{"formula": "B3N2As", "sg": "I-4m2", "case": "at 7.5 GPa", "xc": "PET-OMat-S+D3(BJ) (machine-learned potential)", "volume [Å^3/atom]": 7.8}
{"formula": "ordered Sn0.5Ge0.25Si0.25", "sg": "R3m", "case": "+3% biaxial strain in the (0001) plane", "xc": "r²SCAN", "volume [Å^3/atom]": 29.3}
{"formula": "SrBi2O4", "sg": "R-3m", "case": "+1.5% uniaxial strain along [11-20]", "xc": "rVV10", "remark": "without LO-TO splitting", "top zone-centre optical mode [cm⁻¹]": 638}
{"formula": "ordered Zn0.25Hg0.75Te", "sg": "R3m", "xc": "BEEF-vdW", "frequency of the lowest Γ-point optical mode (negative values denote imaginary frequencies) [cm⁻¹]": 16.26}
{"formula": "PbCaS2", "sg": "R-3m", "xc": "PBEsol", "bulk modulus B [GPa]": 61}
{"formula": "ZnIn2SSe3", "sg": "P1", "xc": "PBEsol", "remark": "doubtful", "orientationally averaged electronic relative permittivity εr,∞": 7.796, "zero-frequency electronic refractive index (directional average)": 2.792}
{"formula": "Al2B", "sg": "P-3m1", "case": "on the lattice of Al2C", "xc": "BEEF-vdW", "near-Fermi-level density of states (DOS, window half-width ≈ 0.2 eV) [states/eV per atom]": 0.359, "average Fermi velocity [10⁵ m/s]": 8.854}
{"formula": "Na2HgSiSe4", "sg": "I-42m", "xc": "PET-OMat-S (machine-learned potential)", "elastic stiffness c44 [GPa]": 9.02, "Poisson's ratio (Voigt–Reuss–Hill average)": 0.318, "longitudinal wave velocity of the polycrystalline aggregate [km/s]": 2.795, "transverse wave speed cT in a polycrystalline solid [km/s]": 1.445, "Debye temperature from elastic wave velocities [K]": 164.7}
{"formula": "AuSn2In", "sg": "P4/mmm", "xc": "r²SCAN", "theoretical density [g/cm3]": 9.515, "average nearest-neighbor distance ⟨dNN⟩ [angstrom]": 3.202, "a [angstrom]": 4.686, "unit-cell edge length c [angstrom]": 4.365, "Sn-site bond length averaged over the 12 nearest neighbours [angstrom]": 3.239}
{"formula": "Rh2In2Sn", "sg": "P-3m1", "case": "+1.5% biaxial strain in the (0001) plane", "xc": "HSE06", "calculated bandgap energy [eV]": 0.00}
{"formula": "Zn2HfO4", "sg": "Imma", "xc": "HSE12s+SOC", "calculated bandgap energy [eV]": 4.33}
{"formula": "ordered Ga0.75Al0.25Sb0.25As0.75", "sg": "Pmm2", "xc": "MACE-MPA-0 (machine-learned potential)", "E_f [eV atom⁻¹]": -0.30}
{"formula": "ordered Sc0.5Al0.5N", "sg": "P4/mmm", "case": "+1.6% biaxial strain in the (001) plane", "xc": "N12", "ΔE vs. the undeformed cell [meV atom⁻¹]": 6.615, "mean biaxial stress (tension positive) [GPa]": 6.777}
{"formula": "In4Al2NSb2As3", "sg": "Pm", "xc": "HSEsol", "formation energy referenced to the Pm phases of In4Al2NSb5 and In4Al2NAs5 [meV atom⁻¹]": 20.07}
{"formula": "KHI2", "sg": "I4/mcm", "case": "+3% biaxial strain in the (001) plane, other dimensions held", "xc": "DD-r²SCANH", "calculated minimum direct band gap [eV]": 5.977}
{"formula": "ordered Mg0.75Cd0.25Te0.5S0.5", "sg": "Cmm2", "xc": "PET-MAD-S 1.6 (machine-learned potential)", "polycrystalline shear modulus in the Voigt-Reuss-Hill approximation [GPa]": 16.03, "E_Hill [GPa]": 43.07, "max. Γ phonon freq. (computed cell) [cm⁻¹]": 310.5, "formation energy referenced to the P-43m phases of Mg3CdTe4 and Mg3CdS4 [meV atom⁻¹]": 47.07, "Poisson's ratio (Voigt–Reuss–Hill average)": 0.343, "longitudinal wave velocity of the polycrystalline aggregate [km/s]": 4.258}